compound  method  valence spin splitting [meV]  valence spin splitting coefficient α [eV Å]  conduction spin splitting [meV]  conduction spin splitting coefficient α [eV Å]
orthorhombic silver chromate  r²SCAN + SOC  0.00  0.00  0.00  0.00